Compound, Space group, System, Functional, Remark, Result
Br1 F2 Na1 Sn1, P21/m, -, HSE06 hybrid DFT, doubtful, electron effective mass m* 0.64 mₑ
BiInO3, Pna21, "(100) surface, 8.9 Å film", HSEsol, -, E_vac − E_VBM 6.81 eV
ordered KCaP0.5As0.5, P4mm, -, r2SCAN meta-GGA, -, cell parameter a 5.057 Å; c 7.578 Å
FrY2F7, Cmmm, -, HSE06 hybrid DFT, -, cell parameter a 7.018 Å; unit cell dimension b 11.73 Å; c 4.407 Å